Compound	Symmetry	Method	Result
Ti3Ta2NbW3Al3	Cmm2	r2SCAN	mean distance from Ta to its 14 nearest neighbours 2.966 Å
Ta3NbPt	No. 8	r2SCAN	mean distance from Ta to its 14 nearest neighbours 3.015 Å; mean distance from Nb to its 14 nearest neighbours 3.015 Å
Ti4Ta3VMn2	Amm2	PBEsol	mean distance from Ta to its 14 nearest neighbours 2.952 Å
Ta2Nb2Au	No. 12	r2SCAN	mean distance from Ta to its 14 nearest neighbours 3.044 Å; mean distance from Nb to its 14 nearest neighbours 3.043 Å